Within HSE06, B_N-H_i in h-boron nitride [P6_3/mmc, #194] (at the measured lattice, charge 0, spin 1/2, about Cs symmetry, nucleus: N with 3 B at 1.45 Å, 3.26 Å from the atom with the most spin, mean of 2 alike) is found to have a ¹⁴N A-tensor eigenvalue of smallest magnitude of 1.35 MHz, a principal component of A(¹⁴N) with the second-largest magnitude of 1.39 MHz, an A(¹⁴N) principal value (largest in magnitude) of 3.86 MHz and a core spin-polarisation contribution to the ¹⁴N Fermi contact term of -0.69 MHz.
Os_Al in w-aluminum nitride (charge +3, spin 1, about C3v symmetry, nucleus: N with 4 Al at 1.86 to 1.91 Å, 3.7 Å from the atom with the most spin, mean of 6 alike) was studied in HSE06, where its ¹⁴N A-tensor eigenvalue of smallest magnitude equals 0.33 MHz, its principal component of A(¹⁴N) with the second-largest magnitude equals 0.47 MHz, its A(¹⁴N) principal value (largest in magnitude) equals 1.14 MHz and its core spin-polarisation contribution to the ¹⁴N Fermi contact term equals -0.22 MHz.
O_N-Va_N in alpha-gallium nitride (charge +1, spin 1/2, about Cs symmetry, nucleus: N with 4 Ga at 1.93 to 1.97 Å, 3.61 Å from the atom with the most spin, mean of 2 alike) was studied in HSE06, where its ¹⁴N A-tensor eigenvalue of smallest magnitude equals 11.9 MHz, its principal component of A(¹⁴N) with the second-largest magnitude equals 12.0 MHz, its A(¹⁴N) principal value (largest in magnitude) equals 15.2 MHz and its core spin-polarisation contribution to the ¹⁴N Fermi contact term equals -0.76 MHz.